| Crystal | Symmetry | Case | Theory | Average DOS within approximately ±0.2 eV of the Fermi level [states/eV per atom] | Electron spin polarization in an energy window around E_F [%] | Highest spin magnetic moment among all atomic sites [Bohr magnetons] |
|---|---|---|---|---|---|---|
| orthorhombic Fe2RuPd2Ni3 | Pmm2 | -0.75% biaxial strain in the (010) plane | PW91 | 0.947 | -13.65 | 3.080 |